Relaxed structures from a DFT study of the gas-phase ligand exchange Mo((CH3)3CN)2(N(CH3)2)2 + AlH(CH3)2 → MoH((CH3)3CN)2(N(CH3)2) + Al(N(CH3)2)(CH3)2

They can include metastable forms and fragments. Learned potentials proposed many of the starting structures.

The products' complex (1 Al, 14 C, 37 H, 1 Mo and 4 N atoms, singlet), relaxed in ωB97X-D3(BJ):
57
pbc="F F F"
Mo 0.042 -0.398 0.313
C 2.678 0.738 2.892
H 3.33 0.833 2.01
H 2.566 -0.332 3.124
H 3.166 1.237 3.744
C 1.304 1.363 2.612
C 0.402 1.25 3.85
H 0.838 1.786 4.708
H -0.591 1.677 3.639
H 0.271 0.192 4.126
C 1.458 2.832 2.191
H 2.08 2.91 1.286
H 0.475 3.277 1.974
H 1.933 3.416 2.996
N 0.695 0.647 1.519
C 3.485 -1.33 -0.791
H 3.516 -1.044 0.271
H 4.494 -1.225 -1.221
H 3.184 -2.387 -0.851
C 2.483 -0.448 -1.545
C 2.864 1.031 -1.415
H 2.877 1.325 -0.355
H 2.132 1.666 -1.938
H 3.859 1.216 -1.849
C 2.403 -0.858 -3.022
H 2.098 -1.912 -3.111
H 1.662 -0.241 -3.554
H 3.38 -0.732 -3.515
N 1.173 -0.658 -0.957
C -2.388 -2.084 1.249
H -1.747 -2.64 1.955
H -2.701 -1.152 1.739
H -3.3 -2.678 1.058
N -1.666 -1.806 0.003
C -1.226 -3.074 -0.593
H -0.564 -3.621 0.099
H -2.094 -3.718 -0.831
H -0.669 -2.882 -1.519
C -2.255 1.586 0.593
H -2.588 0.891 1.377
H -3.151 2.1 0.202
H -1.592 2.33 1.063
N -1.555 0.868 -0.481
C -1.032 1.839 -1.451
H -0.292 2.508 -0.978
H -0.546 1.315 -2.283
H -1.85 2.462 -1.858
Al -2.574 -0.613 -1.211
C -4.499 -0.448 -0.828
H -4.95 0.381 -1.402
H -5.038 -1.363 -1.133
H -4.742 -0.274 0.234
C -1.999 -0.946 -3.062
H -2.343 -0.149 -3.744
H -2.416 -1.892 -3.452
H -0.902 -1.011 -3.16
H 0.417 -1.76 1.28

An intermediate (1 Al, 14 C, 37 H, 1 Mo and 4 N atoms, singlet), relaxed in ωB97X-D3(BJ):
57
pbc="F F F"
Mo 0.173 0.421 0.264
C -3.028 -0.202 2.623
H -2.286 -0.763 3.212
H -2.972 0.857 2.918
H -4.033 -0.581 2.866
C -2.743 -0.356 1.122
C -2.795 -1.834 0.715
H -2.54 -1.944 -0.35
H -3.803 -2.246 0.881
H -2.077 -2.421 1.306
C -3.747 0.458 0.292
H -4.776 0.1 0.458
H -3.699 1.522 0.57
H -3.513 0.368 -0.78
N -1.423 0.172 0.866
C 1.103 -2.65 2.136
H 0.017 -2.505 2.232
H 1.346 -3.696 2.386
H 1.601 -1.99 2.862
C 1.56 -2.315 0.71
C 3.082 -2.468 0.583
H 3.387 -3.507 0.787
H 3.596 -1.807 1.298
H 3.41 -2.201 -0.433
C 0.845 -3.204 -0.316
H -0.244 -3.086 -0.232
H 1.144 -2.925 -1.337
H 1.101 -4.263 -0.151
N 1.228 -0.933 0.438
C 2.318 1.81 1.889
H 2.895 1.046 1.352
H 2.782 2.796 1.686
H 2.423 1.619 2.976
N 0.927 1.771 1.492
C 0.12 2.736 2.207
H 0.197 2.584 3.303
H -0.937 2.641 1.925
H 0.439 3.778 2
C -0.233 2.894 -1.417
H -0.127 3.502 -2.332
H -1.282 2.568 -1.348
H -0.009 3.532 -0.545
N 0.66 1.73 -1.451
C 2.059 2.155 -1.513
H 2.303 2.822 -0.671
H 2.722 1.28 -1.469
H 2.264 2.696 -2.455
Al 0.104 0.318 -2.625
C 1.636 -0.699 -3.31
H 1.311 -1.652 -3.765
H 2.358 -0.949 -2.515
H 2.184 -0.147 -4.094
C -1.386 0.829 -3.801
H -2.258 1.224 -3.253
H -1.084 1.6 -4.532
H -1.739 -0.038 -4.386
H -0.565 -0.447 -1.275

An intermediate (1 Al, 14 C, 37 H, 1 Mo and 4 N atoms, singlet), relaxed in ωB97X-D3(BJ):
57
pbc="F F F"
Mo -0.1 -0.41 -0.484
C -0.497 3.271 -0.083
H -0.678 4.349 -0.22
H 0.579 3.114 0.073
H -1.026 2.941 0.823
C -0.978 2.482 -1.309
C -2.474 2.73 -1.549
H -2.831 2.127 -2.398
H -3.061 2.454 -0.658
H -2.664 3.793 -1.768
C -0.167 2.895 -2.547
H -0.518 2.359 -3.441
H -0.27 3.977 -2.728
H 0.899 2.66 -2.401
N -0.762 1.069 -1.097
C 2.02 1.317 2.366
H 1.35 2.134 2.061
H 1.496 0.698 3.11
H 2.911 1.753 2.845
C 2.422 0.467 1.152
C 3.144 1.321 0.101
H 4.076 1.737 0.516
H 3.392 0.708 -0.779
H 2.506 2.153 -0.23
C 3.313 -0.706 1.587
H 3.593 -1.314 0.714
H 4.232 -0.336 2.069
H 2.777 -1.352 2.298
N 1.234 -0.082 0.541
C 1.667 -2.167 -2.132
H 1.775 -2.618 -1.137
H 1.479 -2.981 -2.858
H 2.633 -1.693 -2.401
N 0.584 -1.201 -2.148
C 0.376 -0.655 -3.477
H 1.243 -0.052 -3.816
H 0.233 -1.471 -4.21
H -0.517 -0.018 -3.497
C -2.965 -1.02 -0.038
H -2.741 -1.72 -0.859
H -3.808 -1.441 0.536
H -3.271 -0.059 -0.481
N -1.78 -0.85 0.814
C -2.032 0.133 1.867
H -1.125 0.277 2.468
H -2.845 -0.206 2.534
H -2.322 1.106 1.435
Al -1.015 -2.555 1.324
C -2.305 -4.031 1.139
H -3.154 -3.915 1.837
H -1.828 -4.996 1.386
H -2.727 -4.133 0.125
C -0.006 -2.413 3.006
H -0.663 -2.53 3.886
H 0.757 -3.209 3.076
H 0.523 -1.452 3.111
H -0.084 -2.437 -0.056
